Q: What does MS2 give for Cd4SeS3 (P-43m) (remark: doubtful: it includes the strain energy of another functional's geometry)?
A: The energy of mixing ΔE$_{mix}$ (reference states: CdS and CdSe, both in space group F$\bar{4}$3m) is 4.670 meV/atom.